Compound  Case  Functional  Remark  Result
the fcc Rh(111) / 2 atomic planes of rock-salt TiN(001) / fcc Rh(111) junction  listed from the bottom up, matched at 16:11:16 surface cells, strained by up to 1.6%, each crystal's close-packed rows turned from the last one's by 4° then 4°, the two leads aligned  RPBE  the same calculation in r2SCAN missed its lab check; an idealized interface  work of adhesion (between the TiN and the upper Rh) 1.36 J/m²
coincidence interface of Cu(111) with Ti-terminated TiN(111)  periodic interface cell with 4:3 surface cells, 30° between the lattices, TiN strain -2.4% × -2.4%  PBEsol  the same calculation in r2SCAN missed its lab check; an idealized interface  work of adhesion 3.87 J/m²
the bcc W(110) / C40 NbSi2(0001) junction  listed from the bottom up, matched at 11:4 surface cells, strained by up to 2.1%, each crystal's close-packed rows turned from the last one's by 11°  PBEsol  the same calculation in r2SCAN missed its lab check; an idealized interface  work of adhesion (between the lower W and the upper NbSi2) 4.71 J/m²
bcc Mo(110) / 3 atomic planes of O-terminated monoclinic MoO2(010) / bcc Mo(110) junction  layers named in order from the bottom, domain matching 12:3:12 in surface cells, strain within 2.8%, close-packed rows offset in azimuth by 12° then 12° relative to the preceding layer  RPBE  the same calculation in r2SCAN missed its lab check; an idealized interface; a layer is distorted or partly rebuilt; a lower structure may exist  work of adhesion (between the MoO2 and the upper Mo) 2.26 J/m²
CsCl-type NiAl(110) / Ta-terminated rock-salt TaN(111) (3 atomic planes) / CsCl-type NiAl(110) junction  layers named in order from the bottom, domain matching 8:11:8 in surface cells, strain within 2.4%, close-packed rows offset in azimuth by 8° then 8° relative to the preceding layer  RPBE  the same calculation in r2SCAN missed its lab check; an idealized interface  work of adhesion (between the TaN and the upper NiAl) 3.40 J/m²
interface formed by the (0001) surface of hcp titanium and the (111) surface of fcc rhodium  stacking from bottom to top, 13:16 coincidence cell, strain ≤ 0.8%, close-packed rows rotated by 14° from one crystal to the next  RPBE  the same calculation in r2SCAN missed its lab check; an idealized interface  work of adhesion (between the lower Ti and the upper Rh) 4.69 J/m²
hcp Ru(0001) / 7 atomic planes of Ta-terminated rock-salt TaN(111) / fcc Cu(111) junction  layers named in order from the bottom, domain matching 12:9:13 in surface cells, strain within 1.4%, close-packed rows offset in azimuth by 30° then 14° relative to the preceding layer  RPBE  the same calculation in r2SCAN missed its lab check; an idealized interface; a lower structure may exist  work of adhesion (between the lower Ru and the TaN) 5.03 J/m²; work of adhesion (between the TaN and the upper Cu) 3.27 J/m²
MnP-type NiSi(010) / 4 atomic planes of hcp Ti(0001) / MnP-type NiSi(010) junction  layers named in order from the bottom, domain matching 1:4:1 in surface cells, strain within 3.4%, close-packed rows offset in azimuth by 13° then 13° relative to the preceding layer  PBEsol  the same calculation in r2SCAN missed its lab check; an idealized interface; a layer is distorted or partly rebuilt  work of adhesion (between the Ti and the upper NiSi) 4.71 J/m²
the bcc W(110) / D022 Al3Ti(112) junction  listed from the bottom up, matched at 12:3 surface cells, strained by up to 1.1%, close-packed rows parallel  r²SCAN  this method missed its lab check; an idealized interface; it has moments that may be an artifact  work of adhesion (between the lower W and the upper Al3Ti) 4.44 J/m²
the C11b MoSi2(110) / 3 atomic planes of Ta-terminated rock-salt TaN(111) / C11b MoSi2(110) junction  listed from the bottom up, matched at 3:7:3 surface cells, strained by up to 3.3%, each crystal's close-packed rows turned from the last one's by 19° then 19°  PBEsol  the same calculation in r2SCAN missed its lab check; an idealized interface  work of adhesion (between the TaN and the upper MoSi2) 5.05 J/m²
(111)/(110) interphase boundary between fcc iridium and CsCl-structure RuAl  bottom-up, matched 15:8 in-plane cells, ≤ 1.7% lattice strain, aligned close-packed directions  RPBE  the same calculation in r2SCAN missed its lab check; an idealized interface  work of adhesion (between the lower Ir and the upper RuAl) 3.98 J/m²
bcc Mo(110) / Si-terminated fluorite NiSi2(111) junction  stacking from bottom to top, 15:8 coincidence cell, strain ≤ 1.7%, close-packed rows rotated by 5° from one crystal to the next  RPBE  the same calculation in r2SCAN missed its lab check; an idealized interface  work of adhesion (between the lower Mo and the upper NiSi2) 2.70 J/m²
the fcc Ir(111) / one sheet of 2H-TaS2 / fcc Ir(111) junction  listed from the bottom up, matched at 13:9:13 surface cells, strained by up to 1%, each crystal's close-packed rows turned from the last one's by 14° then 14°, the two leads twinned, taking the sheet's zigzag rows  r²SCAN+rVV10  the same calculation in r2SCAN missed its lab check; an idealized interface  work of adhesion (between the 2H-TaS2 and the upper Ir) 1.75 J/m²
bcc W(110) / L10 TiAl(101) junction  bottom-up, matched 12:6 in-plane cells, ≤ 2.4% lattice strain, aligned close-packed directions  RPBE  the same calculation in r2SCAN missed its lab check; an idealized interface  work of adhesion (between the lower W and the upper TiAl) 4.08 J/m²
Ru(0001) under a methylated silica monolayer that faces it with 4 hydroxyl groups per Si8O12 cell  a model of a low-k dielectric  RPBE+D4  not checked against measurements; an idealized interface; its dispersion energy is unsure  work of adhesion 0.374 J/m²
(111)/(110) interphase boundary between fcc copper and Os2Al3-structure Ru2Al3  stacking from bottom to top, 12:2 coincidence cell, strain ≤ 2.6%, close-packed rows rotated by 11° from one crystal to the next  PBEsol  the same calculation in r2SCAN missed its lab check; an idealized interface  work of adhesion (between the lower Cu and the upper Ru2Al3) 3.17 J/m²
hcp Ru(0001)/NaCl-type TiN(001)/hcp Ru(0001) double interface enclosing 4 atomic planes of TiN  layers named in order from the bottom, domain matching 16:11:16 in surface cells, strain within 2.1%, close-packed rows offset in azimuth by 4° then 4° relative to the preceding layer  PBEsol  the same calculation in r2SCAN missed its lab check; an idealized interface  work of adhesion (between the TiN and the upper Ru) 2.27 J/m²
CsCl-type NiAl(110) / C11b MoSi2(110) junction  stacking from bottom to top, 8:5 coincidence cell, strain ≤ 1.7%, close-packed rows rotated by 24° from one crystal to the next  r²SCAN  this method missed its lab check; an idealized interface  work of adhesion (between the lower NiAl and the upper MoSi2) 3.01 J/m²
bcc Mo(110) / 3 atomic planes of Ta-terminated rock-salt TaN(111) / fcc Cu(111) junction  layers named in order from the bottom, domain matching 10:9:12 in surface cells, strain within 3.8%, close-packed rows offset in azimuth by 0° then 29° relative to the preceding layer  PBEsol  the same calculation in r2SCAN missed its lab check; an idealized interface  work of adhesion (between the lower Mo and the TaN) 6.15 J/m²; work of adhesion (between the TaN and the upper Cu) 4.16 J/m²
(111)/(110) interphase boundary between fcc copper and CsCl-structure ScAl  stacking from bottom to top, 20:7 coincidence cell, strain ≤ 0.9%, close-packed rows rotated by 6° from one crystal to the next  r²SCAN  this method missed its lab check; an idealized interface  work of adhesion (between the lower Cu and the upper ScAl) 2.66 J/m²
bcc Mo(110) / fluorite AuAl2(110) junction  bottom-up, matched 4:1 in-plane cells, ≤ 2.4% lattice strain, aligned close-packed directions  PBEsol  the same calculation in r2SCAN missed its lab check; an idealized interface  work of adhesion (between the lower Mo and the upper AuAl2) 3.71 J/m²
the fcc Cu(111) / CsCl-type OsAl(110) junction  listed from the bottom up, matched at 12:5 surface cells, strained by up to 1.7%, each crystal's close-packed rows turned from the last one's by 5°  PBEsol  the same calculation in r2SCAN missed its lab check; an idealized interface  work of adhesion (between the lower Cu and the upper OsAl) 3.64 J/m²
hcp–bcc heterophase boundary joining Ru(0001) to Mo(001)  stacking from bottom to top, 5:3 coincidence cell, strain ≤ 2.6%, close-packed rows rotated by 14° from one crystal to the next  r²SCAN  this method missed its lab check; an idealized interface; it has moments that may be an artifact; a lower structure may exist  work of adhesion (between the lower Ru and the upper Mo) 4.73 J/m²
coincidence interface of tetragonal MoSi2(110) with Ti-terminated TiN(111)  periodic interface cell with 4:9 surface cells, 0.1° between the lattices, TiN strain 0.9% × 0.6%  r²SCAN  this method missed its lab check; an idealized interface  work of adhesion 4.33 J/m²
coincidence interface of B20 CoSi(001) with Ru(0001)  CSL-type match of 5:15 surface cells, in-plane rotation 11.6°, Ru strain 2.5% and -1.4%  r²SCAN  this method missed its lab check; an idealized interface; the interface was relaxed in a higher electronic state; its electronic or magnetic state is unsure  work of adhesion 3.57 J/m²
the hcp Ru(0001) / fcc Rh(111) junction  listed from the bottom up, strained by up to 0.3%, each crystal's close-packed rows turned from the last one's by 22°  PBEsol  the same calculation in r2SCAN missed its lab check; an idealized interface  work of adhesion (between the lower Ru and the upper Rh) 4.89 J/m²
coincidence interface of Rh(111) with Ta-terminated WC-type TaN(0001)  periodic interface cell with 16:13 surface cells, 13.9° between the lattices, TaN strain 1.5% × 1.5%  RPBE  the same calculation in r2SCAN missed its lab check; an idealized interface; its electronic or magnetic state is unsure  work of adhesion 5.00 J/m²
coincidence interface of NiAl(110) with Ru(0001)  CSL-type match of 8:15 surface cells, in-plane rotation 30°, Ru strain -0.2% and -2.2%  PBEsol  the same calculation in r2SCAN missed its lab check; an idealized interface  work of adhesion 3.94 J/m²
bcc Mo(110) / Al2Mo-terminated R-3c Al5Mo(0001) junction  bottom-up, matched 15:5 in-plane cells, ≤ 2.7% lattice strain, aligned close-packed directions  RPBE  the same calculation in r2SCAN missed its lab check; an idealized interface  work of adhesion (between the lower Mo and the upper Al5Mo) 3.76 J/m²
the bcc Ta(110) / L12 Al3Sc(111) junction  listed from the bottom up, matched at 23:6 surface cells, strained by up to 1.9%, each crystal's close-packed rows turned from the last one's by 9°  r²SCAN  this method missed its lab check; an idealized interface  work of adhesion (between the lower Ta and the upper Al3Sc) 3.23 J/m²
the hcp Ti(0001) / bcc Mo(110) junction  the lowest in energy of 3 small samples, listed from the bottom up, matched at 14:15 surface cells, strained by up to 0.7%, close-packed rows parallel, with about 25% of the atoms exchanged at random between the two interfacial planes  PBEsol  the same calculation in r2SCAN missed its lab check; the mixing is imposed, and needn't be stable  work of adhesion (between the lower Ti and the upper Mo, including the energy of unmixing) 5.54 J/m²
(111) fcc Rh / (110) C11b MoSi2 heterojunction  bottom-up, matched 3:1 in-plane cells, ≤ 1.6% lattice strain, aligned close-packed directions  r²SCAN  this method missed its lab check; an idealized interface; it has moments that may be an artifact  work of adhesion (between the lower Rh and the upper MoSi2) 4.64 J/m²